| Crystal | Space group | System | Method | Remark | Result |
|---|---|---|---|---|---|
| a-Al2O3 with a surface OH coverage of 7.2 per nm² | - | MoCl5 adsorbed on a full inhibitor layer of acetic acid (bound by AcOH + OH* → C2H3O2* + H2O; 5.4 per nm²), less one molecule per cell,, 1.11 nm² periodic slab model | transition-state theory on HSE06-D3(BJ)//r2SCAN+rVV10 | not checked against measurements; one patch of a glass that a learned potential made; the reference layer relaxed to a lower form; the slab has a lower form; with estimated vibrations | Arrhenius activation energy Ea,des for desorption of the intact molecule, T = 400 °C 1.23 eV; log10[k_des,mol (s⁻¹)] at 250 °C 7.6; log10[k_des,mol (s⁻¹)] at 400 °C 10.2; log10[k_des,mol (s⁻¹)] at 550 °C 11.9 |
| a-InGaZnO4 (low density, 5.24 g/cc) | - | In atom (bonded to 6 O at 2.14 to 2.30 Å), quenched structure 2, no defects | LAK on r2SCAN geometries | such values missed their lab check, which had only other elements; a learned potential made the glass | C_Q (e²qQ/h) of ¹¹⁵In 57 MHz |
| the gas-phase insertion SiH2I2 + SiH2 → SiH3SiHI2 | - | - | ωB97X-D3(BJ) | - | Hirshfeld charge on the less positive Si at the reaction site in the product 0.16 e; Hirshfeld charge on the more positive Si at the reaction site in the product 0.20 e |
| ordered Hf0.5Zr0.5O2 | Pc | W_Hf, total spin moment of 2 μB in the 0 charge state and 3 μB in the -1 charge state | DD-r2SCAN + one-dimensional multiphonon theory with HSE06 coupling | from an extrapolated curve; such values missed their lab check badly, and real capture can be far faster | direct multiphonon electron capture cross-section at room temperature, charge state 0 1e-15 cm² |
| amorphous In-Zn-O with In:Zn = 1:3 | - | mean spectrum of 8 random O atoms, defect-free, melt-quenched sample 1, broadened by 1 eV, energy scale aligned to the experimental peak of ZnO | r2SCAN with half a core hole | not checked against measurements; a learned potential made the glass | cross section at the 1st of 2 maxima in the O K-edge NEXAFS spectrum 0.93 Mb; oxygen K-edge photoabsorption cross section at peak 2 of 2 0.91 Mb |
| B1 MgO | - | B_Mg, charge state +1, off-center B, free-carrier scattering neglected, defect concentration 1×10²⁰ cm⁻³ | r2SCAN + T-matrix and Boltzmann transport | this method missed its lab check on dopants that give free carriers; the defect's scattering is probably a little low | lattice thermal conductivity κL at room temperature including only the force-constant perturbation of the defect 39.6 W/m·K |
| As substituting for Si at the Σ7 (321)[-111] symmetric tilt grain boundary in diamond-cubic Si | - | substituting for Si 0.9 Å from the boundary plane, charge 0, one solute atom per 1.66 nm² | r2SCAN | not checked against measurements; a carrier is delocalized, so it depends on the cell's size | segregation energy from substitutional solution in bulk silicon (negative when the solute is bound) -0.15 eV |
| hydroxylated m-HfO2(-111) surface (OH coverage: 2.3 nm⁻² terminal, 2.3 nm⁻² bridging) | - | band of the O-H stretch of hydrogen-bonded OH bonded to two Hf (3 modes per cell) at the reacting site before the step O-H* + HfI4 → O-HfI3* + HI, slab model with a cell area of 1.3 nm² | PBEsol | not checked against measurements; rough, from few k-points | total in-plane IR intensity per cell (both components added) 7500 km/mol |